First-principles data

DFT-PBEsol predicts that trigonal MgBeSe2 (No. 156) has a lowest optical phonon at the zone centre (negative if imaginary) of 66.87 cm⁻¹, a mean electronic relative permittivity of 5.529, a long-wavelength refractive index (mean over directions) of 2.351 and a birefringence (extraordinary less ordinary index) of 0.019.
SevenNet-0 (machine-learned potential) gives Ru2Ir3Co (Amm2) a lowest optical phonon at the zone centre (negative if imaginary) of 38.75 cm⁻¹.
SevenNet-0 (machine-learned potential) gives orthorhombic Pd6NiAl2 (No. 69) (remark: doubtful: it relaxed to a cell whose proportions differ from the given one's by over 8%) a lowest optical phonon at the zone centre (negative if imaginary) of 32.40 cm⁻¹.
PET-OMat-S (machine-learned potential) predicts that Ba2Ca2LiZn (Amm2) has a lowest optical phonon at the zone centre (negative if imaginary) of 44.28 cm⁻¹.